First-principles data

A Si dangling bond (backed by three Si, a model of the Pb1 centre) near the interface of SiO2 on Si(001) under 1.5% biaxial compression (distance from interface 1 into the Si: 1.0 Å) was studied in HISS (remark: one site in one model; one charge is only metastable; the same calculation in HSE06 failed its lab check), where its E(0/-1) − E_V, with E_V of Si equals 1.28 eV. Within HSE06, the H interstitial near the interfaces of a HfO2/SiO2/Si(001) gate stack (6.5 Å into Si, measured from interface 1, the upper (001) Si face in contact with SiO2, 2 Si bonds (q = +1), 1 Si bonds (q = -1)) (remark: one site in one model; its depth differs with its charge; this method missed its lab check) is found to have an E(+1/-1) − E_V, with E_V of Si of 0.79 eV, an E_C − E_t (+1/-1, Si) of 0.34 eV, a thermodynamic transition level ε(+1/-1) relative to the valence band maximum of amorphous SiO2 of 4.76 eV, an E_C − E_t (+1/-1, a-SiO2) of 2.71 eV, a thermodynamic transition level ε(+1/-1) relative to the valence band maximum of amorphous HfO2 of 4.00 eV and an E_C − E_t (+1/-1, a-HfO2) of 1.55 eV. an N vacancy with added 2 F near the interface of Si3N4 on Si(001) (distance from interface 1 into the Si: 0.1 Å) was studied in HISS (remark: one site in one model; one charge is only metastable; the same calculation in HSE06 missed its lab check), where its E(0/-1) − E_V, with E_V of Si equals 1.66 eV. Within HSE06, an interstitial H atom near the interface of a HfO2 layer on Si(001) (0.9 Å into the Si from interface 1, the upper (001) face of Si against HfO2, bonded to 1 O at charge +1, bonded to 1 Si at charge -1) (remark: one site in one model; its depth differs with its charge; this method missed its lab check) is found to have an E(+1/-1) − E_V, with E_V of Si of 0.71 eV, an E_C − E_t (+1/-1, Si) of 0.41 eV, a thermodynamic transition level ε(+1/-1) relative to the valence band maximum of amorphous HfO2 of 2.90 eV and an E_C − E_t (+1/-1, a-HfO2) of 2.66 eV. a Si dangling bond (backed by two Si and one O) with P in place of the Si near the interface of Al2O3 on Si(001) (at a depth of 0.6 Å in Si, measured from interface 1 between its upper (001) face and Al2O3) was studied in HSE06 (remark: one site in one model; the defect moves or rebonds away from this site; this method missed its lab check), where its E(-1/-2) − E_V, with E_V of Si equals 0.70 eV. interstitial H near the interface of Si4O5N2 on Si(001) (2.4 Å into the Si from interface 1, bonded to 2 Si at charge +1, bonded to 1 Si at charge -1) was studied in TASK (remark: one site in one model; its depth differs with its charge; the same calculation in HSE06 missed its lab check), where its E(+1/-1) − E_V, with E_V of Si equals 0.62 eV.